Computed values

When an O atom (bonded to 1 Ga and 2 Zn; 3.65 Å from the defect) at interstitial H (charge -1; as H on metal; nearest metals Zn at 1.6 Å, Zn at 1.7 Å, In at 2.6 Å, Ga at 2.9 Å and Zn at 3.2 Å) in amorphous multicomponent oxide with In, Ga and Zn cations in a mole ratio of 2:1:1 is calculated with HSE06 on r²SCAN geometries (remark: such values missed their lab check; a learned potential made the glass; usually not the lowest form at this charge; includes a lasting rearrangement of the glass), the NQCC C_Q for ¹⁷O is 4.93 MHz. When an O atom (bonded to 2 In and 1 Ga; to 2 In, 1 Ga and 1 Zn without the defect; 3.02 Å from the defect) at an O vacancy (charge +2; the missing O was bonded to 3 In and 1 Zn; nearest metals In at 2.4 Å, In at 2.4 Å, In at 2.4 Å, Zn at 2.9 Å and In at 3.2 Å) in amorphous multicomponent oxide with In, Ga and Zn cations in a mole ratio of 3:1:2 is calculated with LAK on r²SCAN geometries (remark: such values missed their lab check; a learned potential made the glass), the NQCC C_Q for ¹⁷O is -3.11 MHz.